First-principles data

DFT (PBEsol) run on Zr5Ni4Al (space group P4/m), +0.8% uniaxial strain along [110] finished: density of states N(E) averaged over approximately E_F ± 0.2 eV = 0.703 states/eV per atom, E(ε) − E(0) = 0.342 meV atom⁻¹, applied uniaxial stress (σ > 0 for tension) = 0.985 GPa
rVV10 run on HfWSeTe3 (space group Pm) finished: density of states N(E) averaged over approximately E_F ± 0.2 eV = 0.632 states/eV per atom, Hill shear modulus = 20.88 GPa, modulus of elasticity (Hill average) = 52.05 GPa, ν_VRH = 0.247
DFT (PBEsol) run on TiNi6As (space group P4/mmm), on the lattice of TiNi6Sb finished: density of states N(E) averaged over approximately E_F ± 0.2 eV = 0.595 states/eV per atom
rMGGAC run on RuWO5 (space group Amm2), +1.5% biaxial strain in the (100) plane finished: density of states N(E) averaged over approximately E_F ± 0.2 eV = 0.224 states/eV per atom
DFT (r2SCAN) run on PdAu4 (space group Immm) finished: density of states N(E) averaged over approximately E_F ± 0.2 eV = 0.284 states/eV per atom, Hill shear modulus = 21.12 GPa, modulus of elasticity (Hill average) = 60.66 GPa, ν_VRH = 0.436, polycrystalline longitudinal sound velocity = 3.265 km s⁻¹, isotropic aggregate V_S = 1.099 km s⁻¹
vdW-DF-C09 run on KLaNb2O6 (space group I-42m) finished: density of states N(E) averaged over approximately E_F ± 0.2 eV = 0.280 states/eV per atom
DFT (LDA) run on Zr4NiGaN2 (space group P-6m2) finished: density of states N(E) averaged over approximately E_F ± 0.2 eV = 0.691 states/eV per atom
TPSS run on Ti2InN MAX phase, -1.5% biaxial strain in the (0001) plane finished: density of states N(E) averaged over approximately E_F ± 0.2 eV = 0.466 states/eV per atom